compound  case  theory  remark  result
elementary step CCHCHCC* → CHCHC* + C2* on Ti5Si3(0001) with mixed Si/Ti termination  -  r2SCAN+rVV10//rev-vdW-DF2  not checked against measurements; run without spin, with rev-vdW-DF2's change with spin added; the program warned about an electronic state; an adsorbed atom has sunk below the surface  reaction energy (each species adsorbed separately) -2.46 eV
cyclo[CCCH2CH2CCCH2CH2](ads) + O(ads) → cyclo[CCCH2CH2CCCH2CH](ads) + OH(ads) on Ir(100)  -  r2SCAN+rVV10//rev-vdW-DF2  not checked against measurements  reaction energy (each species adsorbed separately) -0.32 eV
amorphous Al2SiO5  reaction Al-O + H2 → Al-H + H-O of one molecule with one Al-O bond, at one 1.92 Å bond picked for a low transition state, with the attacked Al bonded to 5 O, and the leaving O to 3 Al at angles of 124° and 127° to the bond  rev-vdW-DF2 on r2SCAN+rVV10 geometries  the same calculation in r2SCAN+rVV10 missed its lab check on reaction energies; a learned potential made the glass; the search is unsure in glasses with a metal  reaction energy (from the free gas and the empty glass, negative if favourable) 0.68 eV
the reaction C2* → 2 C* on Al/Cu-terminated η2-CuAl(001) (axes b < c < a)  -  RPBE//rev-vdW-DF2  not checked against measurements  reaction energy (each species adsorbed separately) 0.71 eV
Si3H8(ads) → SiH3SiHSiH3(ads) + H(ads) on Si-terminated Mo3Si(110), PF3-precovered at 3.7 nm⁻²  lateral cell area: 1.35 nm²  r2SCAN+rVV10//rev-vdW-DF2  not checked against measurements; the layer rearranges into a higher form than its reference, and a lower one may exist  reaction energy (each species adsorbed separately) -0.04 eV
β-PbF2(111) slab  ligand transfer F* + SiHCl(CH3)2 → Cl* + SiHF(CH3)2, which hands Cl to a top Pb atom (originally bonded to 7 F), A = 1.35 nm² per surface cell  r2SCAN+rVV10  not checked against measurements; may include a rearrangement of the surface  reaction energy (from the separated reactants to the adsorbed products, before desorption) -1.22 eV
vitreous GeSe  reaction Ge-Se + NH3 → Ge-NH2 + H-Se of one molecule with one Ge-Se bond, for one representative 2.4 Å Ge–Se bond, attacked Ge coordinated by 4 Se, leaving Se by 2 Ge, Ge–Se–Ge angle 98°  r2SCAN+rVV10  this method missed its lab check on reaction energies; a learned potential made the glass  reaction energy (from the free gas and the empty glass, negative if favourable) 1.25 eV
InN(000-1) with H background coverage around the reaction site  reaction SiH3* + H* → SiH4(g) (recombinative desorption) at two neighbouring top atoms (N-SiH3 and N-H), θ(H) = 3/4, in-plane cell area 1.30 nm²  RPBE//r2SCAN+rVV10  not checked against measurements  reaction energy (to the separated products) 4.51 eV
reaction MoH2Cp2* + O* → MoH2(Cp)* + cyclo[CH(O)CHCHCHCH]* on Mo(110)  -  optB88-vdW//rev-vdW-DF2  this method puts whole depositions too far uphill; an adsorbate's ring lies on the surface, and has nearly left its metal  reaction energy (each species adsorbed separately) 1.26 eV
the reaction AlHI2* → AlI2* + H* on Al-terminated NiAl(100)  -  r2SCAN+rVV10//rev-vdW-DF2  this method puts whole depositions too far uphill; an adsorbate has partly split  reaction energy (each species adsorbed separately) -0.02 eV
phosphosilicate glass with one P to eight Si (modelled as Si32P4O74)  reaction Si-O + CH3OH → Si-OCH3 + H-O of one molecule with one Si-O bond, mean over 3 typical bonds  r2SCAN on r2SCAN+rVV10 geometries  the same calculation in r2SCAN+rVV10 missed its lab check on reaction energies; the glass is a bond-switching model  reaction energy (from the free gas and the empty glass, negative if favourable) 0.99 eV
step Al(C2H5)3Br* + ZrBr3* → Al(C2H5)2Br* + Zr(C2H5)Br3* on ZrAl3(110) (D0_23 structure, Al-terminated)  -  RPBE//rev-vdW-DF2  this method puts whole depositions too far uphill  reaction energy (each species adsorbed separately) -0.49 eV
elementary step cyclo[CH(SiI2)CHCHCHCH]* → C5H5* + SiI2* on HfSi(210) (Si termination, cell axes b < c < a)  -  r2SCAN+rVV10//rev-vdW-DF2  not checked against measurements  reaction energy (each species adsorbed separately) -0.41 eV
the reaction CuO(iPr-amd)* → CuO* + iPr-amd* on Cu(111)  iPr-amd: N,N'-diisopropylacetamidinate  r2SCAN+rVV10//rev-vdW-DF2  this method puts whole depositions too far uphill  reaction energy (each species adsorbed separately) 0.83 eV
otherwise clean GaP(110)  reaction H* + H* → H2(g) (recombinative desorption) at two bonded surface atoms (Ga-H and P-H), lateral cell size 1.25 nm²  HSE06-D3(BJ)//r2SCAN+rVV10  not checked against measurements  reaction energy (to the separated products) 0.54 eV
loss of one F atom from adsorbed Hf(NH)F4 to the Hf/N-terminated HfN(100) surface, leaving Hf(NH)F3* and F*  -  r2SCAN+rVV10//rev-vdW-DF2  this method puts whole depositions too far uphill  reaction energy (each species adsorbed separately) 0.47 eV